DFT results

## Au2BaP4 (Fddd, orthorhombic), Pb on the P site, site fraction 1/16
PET-OMat-S (machine-learned potential) results
substitution energy E_sub: 1.23 eV

## Cu3SrO4 (P4/mmm, tetragonal), neutral vacant Cu site (site 1 of 2), supercell of 32 atoms
PBEsol+DMFT results
largest screened d-shell local moment in the paramagnetic phase: 0.777 μ_B
maximum short-time (τ = 0) d-shell moment: 0.924 μ_B